Calculated properties

1. Zr2Al4C5 [R-3m]: the RPA on formation and cohesion (on r²SCAN's orbitals) (remark: from hcp Zr) formation energy by the RPA -0.55 eV per atom
2. monoclinic Fe₂O₂(TeO₃) [P2₁/c]: r²SCAN+U energy of formation -1.5 eV/atom
3. triclinic ReTe₂ [P1̄]: r²SCAN+rVV10 net moment 0.0 μB/atom
4. monoclinic AgSbTe [C2/m]: HSE06 hybrid DFT energy of formation -0.1 eV/atom